Simulation summary

1. LaTeO (Cmce): r²SCAN d_max from O to its first coordination shell 2.521 Å
2. PbGe3C2 (P3m1), -2.25% biaxial strain in the (11-20) plane: r²SCAN relative change in the (11-20) interplanar spacing 1.411 %